Calculated properties

Task: estimate the DFT (PBEsol) result for Cs₆TeSO₈F₂ (F-43m, no. 216) (ε_biax = +1.5% in the (111) plane).
Answer: atomic volume 24.6 Å³/atom